Calculated properties

With r2SCAN on rescaled PBEsol geometries, we obtain for cubic nickel in Fm-3m, #225 (remark: not checked against measurements) a bulk ballistic conductance per unit area along [011] at 300 K of 1.70 ×10¹⁵ S/m². With r2SCAN+rVV10, we obtain for the 6-cation-layer α-Al2O3(11-20) slab (corundum, R-3c) in vacuum (hkl for a 4.8 × 4.8 × 13.0 Å cell, surface substitution of 1 × (2 N for 3 O) per 36 Å² cell per side) (remark: not checked against measurements) an average surface M–N_3c bond length of 1.88 Å, an average Bader charge on surface N atoms bonded to 3 cations of -2.34 e, an average surface M–N_4c bond length of 1.95 Å, an average Bader charge on surface N atoms bonded to 4 cations of -2.36 e, an average surface M–O_3c bond length of 1.87 Å and an average Bader charge on surface O atoms bonded to 3 cations of -1.67 e. With r2SCAN+rVV10, we obtain for a C atom (bonded to H, O and 2 C) of intact adsorbed iPrOH on bare Pt(111) (coverage 0.94 per nm²) a d(C–H) of 1.11 Å, a d(C–O) of 1.47 Å, a d(C–C) of 1.51 Å and a Δz above the uppermost heavy atom of the adsorbate-free surface of 3.0 Å. With B3LYP-D4/C-PCM, we obtain for TS2 of H2O2-mediated oxidation of the Zn-S bond in the Zn(OH)(H2O)2-SH cluster (ZnS model) in aqueous solution (3 further explicit waters, etchant at 1 mol/L, multistep oxidation; at this point: Zn-O forms, S-O forms, Zn-S breaks, O-O breaks and H transfer) a distance between the central Zn and the leaving S of 2.432 Å, an imaginary-mode frequency νi (magnitude) of 444 cm-1, a forming Zn–O bond distance of 2.160 Å and an angle between the forming bond and the leaving-group bond of 145 deg. With binary-encounter-Bethe (BEB) theory on Hartree-Fock orbitals with an ωB97M-V threshold, we obtain for gaseous [CuI]2 (name: copper monoiodide dimer) (remark: not checked against measurements) a σ_ion (total, electron impact, 10 eV) of 0.197 Å² and a σ_ion (total, electron impact, 12 eV) of 1.54 Å². With DFT (PBEsol), we obtain for the band of the Si-N stretch of NH2 bonded to Hf and Si (the higher in wavenumber of 2 such; one mode per cell) at the reacting site before the step N-HfCl2(NH2)* + NH3 → N-HfCl(NH2)2* + HCl (earlier: HfCl4 binds at N-H and loses Cl as HCl, then NH3 replaces the grafted group's Cl with NH2, releasing HCl) on β-Si3N4(0001) with 6.0 NH2/nm² and 6.0 NH/nm² (simulation cell of 1.5 nm²) (remark: such values missed their lab check in r2SCAN+rVV10) a harm. freq. of 826 cm-1. Calculations on a Bi dopant on a Si site in alpha-quartz silicon dioxide in P3221, #154 (charge 0, spin 1/2, about C1 symmetry, nucleus: Si with 4 O at 1.60 to 1.62 Å, 4.27 Å from the atom with the most spin) with hybrid DFT (HSE06) yield a ∫(ρ↑ − ρ↓) dV over the atom's Voronoi cell of 0.004 electrons, a s-projected spin magnetization within the atom's PAW sphere of 0.001 electrons, a net p-electron spin within the atom's projector augmented-wave sphere of 0.003 electrons and a Nd↑ − Nd↓ in the atom's PAW sphere of 0.002 electrons. With LC-ωPBE-D3(BJ)/SMD//B3LYP-D4 with no outer waters, we obtain for the aqueous conversion of [Bi(C6H4O7)(H2O)3]⁻ (distorted pentagonal pyramidal, singlet, ligand bound by 1 alcohol O and 2 carboxyl O) to [Bi(C6H4O7)(H2O)4]⁻ (pentagonal bipyramidal, singlet, ligand bound by 1 alcohol O and 2 carboxyl O) (balanced by liquid water; ligand, in any protonation state: citrate) (remark: not checked against measurements) a standard ΔG at 25 °C of 13.4 kJ mol⁻¹. With HSE06 on r2SCAN geometries, we obtain for Mn_Ge at the 90° Shockley partial in cubic germanium in Fd-3m, #227 (Burgers vector 1/6⟨112⟩, line along ⟨110⟩, glide plane (111), core structure: glide set, with the double-period reconstruction, one defect per 16.1 Å of line) (remark: not checked against measurements; an electronic state is unsure) a most stable charge state at the dislocation core with the Fermi level at mid-gap of -1 e, a thermodynamically stable defect charge state in bulk, midgap Fermi level of -2 e, a charge transition level ε(+1/0) in the bulk, relative to the VBM of 0.00 eV, a charge transition level ε(0/-1) in the bulk, relative to the VBM of 0.16 eV and a charge transition level ε(-1/-2) in the bulk, relative to the VBM of 0.33 eV. With r2SCAN+rVV10//rev-vdW-DF2, we obtain for AlH3(N(CH3)3) adsorbed on Al-terminated RuAl(100) precovered with 1.9 dmbd per nm² (1.61 nm² cell, dmbd: 2,3-dimethylbutadiene) (remark: the same calculation in rev-vdW-DF2 missed its lab check on clean surfaces) a chemisorption or physisorption energy (negative if bound) of -2.23 eV. With HSE06 on r2SCAN geometries, we obtain for Al on Si's site at the Si core of the 30° Shockley partial in SiC in F-43m (Burgers vector 1/6⟨112⟩, line along ⟨110⟩, glide plane (111), core structure: glide set, with its core atoms paired along the line, one defect per 12.3 Å of line) (remark: the same calculation in r2SCAN missed its lab check in Si) a binding energy to the dislocation (positive = attractive) at a Fermi level 0.77 eV above the VBM of 1.68 eV and a binding energy to the dislocation (positive = attractive) at a Fermi level 2.23 eV above the VBM of 0.44 eV. Calculations on SiCH3 adsorbed on Si-terminated IrSi(011) (axes b < a < c) precovered with 12.7 Si per nm² (1.57 nm² cell) with r2SCAN+rVV10//rev-vdW-DF2 (remark: the same calculation in rev-vdW-DF2 missed its lab check on clean surfaces; the surface itself rearranges) yield a formation energy relative to CH4(g), SiH4(g) and H2(g) of -0.59 eV and a change in adsorption energy relative to the clean surface (positive = weaker binding) of 0.36 eV.